DFT results

With LAK with a full core hole on r²SCAN geometries, we obtain for an O atom (neighbours Zn at 1.94 Å (which has 4 O), In at 2.04 Å (5 O), In at 2.05 Å (5 O); 3.08 Å from the defect) at an O vacancy (charge 0; the missing O was bonded to 2 In and 1 Zn; nearest metals Zn at 1.7 Å, In at 1.9 Å, In at 2.1 Å, In at 3.3 Å and Zn at 3.5 Å) in amorphous indium gallium zinc oxide with an atomic ratio of In:Ga:Zn = 2:1:3 (1 eV broadening, energy scale calibrated to ZnO's measured peak) (remark: not checked against measurements; a learned potential made the glass; it may ionize in a larger cell) a peak absorption cross section at the oxygen K edge (1st peak out of 2) of 0.63 Mb and a peak absorption cross section at the oxygen K edge (2nd peak out of 2) of 0.88 Mb. Calculations on an O atom (neighbours Ga at 1.93 Å (which has 6 O), Ga at 1.94 Å (5 O), In at 2.04 Å (5 O)) in amorphous In-Ga mixed oxide with a molar In-to-Ga ratio of 3:1 (defect-free, quenched sample 5, 1 eV broadening, energy scale calibrated to ZnO's measured peak) with LAK with a full core hole on r²SCAN geometries (remark: not checked against measurements; a learned potential made the glass) yield a peak absorption cross section at the oxygen K edge (1st peak out of 2) of 1.22 Mb and a peak absorption cross section at the oxygen K edge (2nd peak out of 2) of 0.70 Mb. Calculations on an O atom (of a hydroxyl; neighbours In at 2.18 Å (which has 6 O), In at 2.23 Å (5 O), In at 2.32 Å (5 O); H at 0.998 Å; 1.0 Å from the defect) at interstitial H (charge +1; as a hydroxyl; nearest metals In at 2.6 Å, Ga at 2.7 Å, In at 2.7 Å, In at 2.9 Å and In at 3.0 Å) in amorphous indium gallium zinc oxide with an atomic ratio of In:Ga:Zn = 3:1:1 (1 eV broadening, energy scale calibrated to ZnO's measured peak) with r²SCAN with half a core hole (remark: not checked against measurements; a learned potential made the glass) yield a peak absorption cross section at the oxygen K edge (1st peak out of 3) of 0.85 Mb, a peak absorption cross section at the oxygen K edge (2nd peak out of 3) of 0.67 Mb and a σ_peak (O K-edge XAS, peak 3 of 3) of 1.55 Mb. Calculations on an O atom (neighbours Zn at 1.92 Å (which has 4 O), Zn at 1.99 Å (4 O), Zn at 2.06 Å (4 O), In at 2.28 Å (6 O)) in amorphous In-Zn mixed oxide with a molar In-to-Zn ratio of 1:2 (defect-free, quenched sample 5, 1 eV broadening, energy scale calibrated to ZnO's measured peak) with r²SCAN with half a core hole (remark: not checked against measurements; a learned potential made the glass) yield a peak absorption cross section at the oxygen K edge (1st peak out of 4) of 1.18 Mb, a peak absorption cross section at the oxygen K edge (2nd peak out of 4) of 0.99 Mb, a σ_peak (O K-edge XAS, peak 3 of 4) of 0.97 Mb and a peak absorption cross section σ_peak at the oxygen K edge (4th peak out of 4) of 0.47 Mb. With LAK with a full core hole on r²SCAN geometries, we obtain for an O atom (neighbours Ga at 1.83 Å (which has 4 O), Ga at 1.85 Å (4 O), Zn at 2.14 Å (4 O); 3.19 Å from the defect) at an O vacancy (charge 0; the missing O was bonded to 1 In and 2 Zn; nearest metals Zn at 1.9 Å, Zn at 2.0 Å, Ga at 2.7 Å, In at 2.7 Å and Zn at 3.5 Å) in amorphous In-Ga-Zn oxide (In:Ga:Zn = 1:1:2) (1 eV broadening, energy scale calibrated to ZnO's measured peak) (remark: not checked against measurements; a learned potential made the glass) a peak absorption cross section at the oxygen K edge (1st peak out of 3) of 1.19 Mb, a peak absorption cross section at the oxygen K edge (2nd peak out of 3) of 0.60 Mb and a σ_peak (O K-edge XAS, peak 3 of 3) of 0.46 Mb. With LAK with a full core hole on r²SCAN geometries, we obtain for an O atom (of a hydroxyl; neighbours Ga at 1.87 Å (which has 4 O), Ga at 1.98 Å (5 O); H at 0.967 Å; 0.97 Å from the defect) at interstitial H (charge +1; as a hydroxyl; nearest metals Ga at 2.4 Å, Ga at 2.4 Å, Ga at 2.8 Å, Ga at 3.0 Å and Ga at 3.3 Å) in amorphous Ga2O3 (1 eV broadening, energy scale calibrated to ZnO's measured peak) (remark: not checked against measurements; a learned potential made the glass) a peak absorption cross section at the oxygen K edge (1st peak out of 3) of 1.54 Mb, a peak absorption cross section at the oxygen K edge (2nd peak out of 3) of 0.93 Mb and a σ_peak (O K-edge XAS, peak 3 of 3) of 0.73 Mb. With r²SCAN with a full core hole, we obtain for an O atom (neighbours Ga at 1.86 Å (which has 5 O), Zn at 1.87 Å (4 O), Zn at 1.91 Å (4 O); 2.98 Å from the defect) at an O vacancy (charge +2; the missing O was bonded to 1 Ga and 3 Zn; nearest metals Zn at 1.7 Å, Ga at 2.3 Å, Ga at 2.6 Å, Zn at 2.8 Å and Zn at 2.8 Å) in amorphous indium gallium zinc oxide with an atomic ratio of In:Ga:Zn = 1:3:6 (1 eV broadening, energy scale calibrated to ZnO's measured peak) (remark: not checked against measurements; a learned potential made the glass; includes a lasting rearrangement of the glass) a peak absorption cross section at the oxygen K edge (1st peak out of 2) of 0.98 Mb and a peak absorption cross section at the oxygen K edge (2nd peak out of 2) of 0.67 Mb. Calculations on the mean spectrum of 56 random O atoms in amorphous In-Ga-Zn oxide (In:Ga:Zn = 10:1:1) (defect-free, 1 eV broadening, energy scale calibrated to ZnO's measured peak) with LAK with a full core hole on r²SCAN geometries (remark: not checked against measurements; a learned potential made the glass) yield a peak absorption cross section at the oxygen K edge (1st peak out of 2) of 0.90 Mb and a peak absorption cross section at the oxygen K edge (2nd peak out of 2) of 0.67 Mb. Calculations on an O atom (neighbours Ga at 1.81 Å (which has 4 O), Zn at 2.01 Å (4 O), Zn at 2.06 Å (5 O), In at 2.24 Å (7 O)) in amorphous indium gallium zinc oxide with an atomic ratio of In:Ga:Zn = 1:2:1 (defect-free, quenched sample 5, 1 eV broadening, energy scale calibrated to ZnO's measured peak) with LAK with a full core hole on r²SCAN geometries (remark: not checked against measurements; a learned potential made the glass) yield a peak absorption cross section at the oxygen K edge (1st peak out of 3) of 0.67 Mb, a peak absorption cross section at the oxygen K edge (2nd peak out of 3) of 1.01 Mb and a σ_peak (O K-edge XAS, peak 3 of 3) of 0.82 Mb. With r²SCAN with a full core hole, we obtain for an O atom (neighbours Ga at 1.85 Å (which has 4 O), Zn at 1.97 Å (4 O), Zn at 2.01 Å (4 O), Zn at 2.03 Å (3 O); 3.35 Å from the defect) at an O vacancy (charge 0; the missing O was bonded to 4 Zn; nearest metals Zn at 1.5 Å, Zn at 1.7 Å, Zn at 2.4 Å, Zn at 2.9 Å and Zn at 3.0 Å) in amorphous Ga-Zn mixed oxide with a molar Ga-to-Zn ratio of 1:5 (1 eV broadening, energy scale calibrated to ZnO's measured peak) (remark: not checked against measurements; a learned potential made the glass; includes a lasting rearrangement of the glass) a peak absorption cross section at the oxygen K edge (1st peak out of 2) of 1.21 Mb and a peak absorption cross section at the oxygen K edge (2nd peak out of 2) of 1.20 Mb. Calculations on an O atom (neighbours Zn at 1.99 Å (which has 5 O), Zn at 2.00 Å (4 O), Zn at 2.01 Å (4 O), Zn at 2.03 Å (4 O)) in amorphous In-Zn mixed oxide with a molar In-to-Zn ratio of 1:5 (defect-free, quenched sample 3, 1 eV broadening, energy scale calibrated to ZnO's measured peak) with r²SCAN with a full core hole (remark: not checked against measurements; a learned potential made the glass) yield a peak absorption cross section at the oxygen K edge (1st peak out of 3) of 1.07 Mb, a peak absorption cross section at the oxygen K edge (2nd peak out of 3) of 0.41 Mb and a σ_peak (O K-edge XAS, peak 3 of 3) of 0.42 Mb. With r²SCAN with half a core hole, we obtain for an O atom (neighbours Ga at 1.84 Å (which has 5 O), Ga at 1.87 Å (5 O), In at 2.09 Å (4 O)) in a-InGaZnO4 at a low density of 4.75 g/cm³ (defect-free, quenched sample 7, 1 eV broadening, energy scale calibrated to ZnO's measured peak) (remark: not checked against measurements; a learned potential made the glass) a peak absorption cross section at the oxygen K edge (1st peak out of 3) of 1.15 Mb, a peak absorption cross section at the oxygen K edge (2nd peak out of 3) of 0.85 Mb and a σ_peak (O K-edge XAS, peak 3 of 3) of 0.66 Mb. With r²SCAN with a full core hole, we obtain for an O atom (of a hydroxyl; neighbours In at 2.16 Å (which has 5 O), In at 2.36 Å (6 O); H at 0.976 Å; 0.98 Å from the defect) at interstitial H (charge +1; as a hydroxyl; nearest metals In at 2.6 Å, In at 2.6 Å, In at 3.0 Å, In at 3.4 Å and In at 3.4 Å) in amorphous In-Ga oxide (In:Ga = 1:1) (1 eV broadening, energy scale calibrated to ZnO's measured peak) (remark: not checked against measurements; a learned potential made the glass) a peak absorption cross section at the oxygen K edge (1st peak out of 2) of 1.41 Mb and a peak absorption cross section at the oxygen K edge (2nd peak out of 2) of 0.92 Mb. Calculations on an O atom (neighbours Zn at 1.88 Å (which has 4 O), In at 2.02 Å (5 O), In at 2.08 Å (6 O); 3.49 Å from the defect) at an O vacancy (charge +2; the missing O was bonded to 4 In; nearest metals In at 2.3 Å, In at 2.7 Å, In at 2.7 Å, In at 2.9 Å and In at 3.5 Å) in amorphous In-Zn mixed oxide with a molar In-to-Zn ratio of 5:1 (1 eV broadening, energy scale calibrated to ZnO's measured peak) with r²SCAN with a full core hole (remark: not checked against measurements; a learned potential made the glass; includes a lasting rearrangement of the glass) yield a peak absorption cross section at the oxygen K edge (1st peak out of 5) of 0.88 Mb, a peak absorption cross section at the oxygen K edge (2nd peak out of 5) of 0.64 Mb, a σ_peak (O K-edge XAS, peak 3 of 5) of 0.69 Mb, a peak absorption cross section σ_peak at the oxygen K edge (4th peak out of 5) of 0.67 Mb and a peak absorption cross section σ_peak at the oxygen K edge (5th peak out of 5) of 0.40 Mb. Calculations on the mean spectrum of 8 random O atoms in amorphous indium gallium zinc oxide with an atomic ratio of In:Ga:Zn = 2:3:1 (defect-free, quenched sample 2, 1 eV broadening, energy scale calibrated to ZnO's measured peak) with r²SCAN with half a core hole (remark: not checked against measurements; a learned potential made the glass) yield a peak absorption cross section at the oxygen K edge (1st peak out of 2) of 0.95 Mb and a peak absorption cross section at the oxygen K edge (2nd peak out of 2) of 1.01 Mb. Calculations on an O atom (neighbours Ga at 1.77 Å (which has 4 O), Ga at 1.85 Å (3 O), Zn at 2.20 Å (5 O); 3.14 Å from the defect) at an O vacancy (charge 0; the missing O was bonded to 2 Ga and 2 Zn; nearest metals Ga at 1.6 Å, Ga at 1.8 Å, Zn at 2.5 Å, Zn at 2.6 Å and Zn at 2.8 Å) in amorphous Ga-Zn oxide (Ga:Zn = 2:1) (1 eV broadening, energy scale calibrated to ZnO's measured peak) with r²SCAN with a full core hole (remark: not checked against measurements; a learned potential made the glass) yield a peak absorption cross section at the oxygen K edge (1st peak out of 4) of 0.76 Mb, a peak absorption cross section at the oxygen K edge (2nd peak out of 4) of 0.95 Mb, a σ_peak (O K-edge XAS, peak 3 of 4) of 0.78 Mb and a peak absorption cross section σ_peak at the oxygen K edge (4th peak out of 4) of 0.46 Mb.